Calculations on In₃O₂F₅ (Pnma) with r²SCAN yield a formation energy of -2.50 eV per atom.
Calculations on Sr4Ta2O9 (P-3c1) with r²SCAN yield a formation energy of -3.23 eV per atom.
With r²SCAN, we obtain for Mg4In5 (I4/mmm) a formation energy of -0.08 eV per atom.
Calculations on Fe₆Al₅ (C2/m) with r²SCAN yield a formation energy of -0.20 eV per atom.
Calculations on LaYCo3 (Cmcm) with r²SCAN yield a formation energy of -0.03 eV per atom.
Calculations on Sr₂MgAu₄Al₃ (P4̄m2) with r²SCAN yield a formation energy of -0.68 eV per atom.
With r²SCAN, we obtain for Sc₂Ni₄Ga₃ (Cmce) a formation energy of -0.56 eV per atom.
Calculations on Li₂NpF₈ (I4/mmm) with r²SCAN yield a formation energy of -3.11 eV per atom.
With r²SCAN, we obtain for La₂Ni₉Sb (Cmmm) a formation energy of -0.30 eV per atom.
With r²SCAN, we obtain for Ca₂PtH₄ (Pmmn) a formation energy of -0.70 eV per atom.
Calculations on ReCO₄N₃H₆ (P1̄) with r2SCAN+rVV10 yield a formation energy of -0.86 eV per atom.
Calculations on Ti₃RhPdIn₃ (P6̄) with r²SCAN yield a formation energy of -0.50 eV per atom.